DFT results

* KLiS (space group P-6m2): DFT-PBE atomic volume 23 Å³ per atom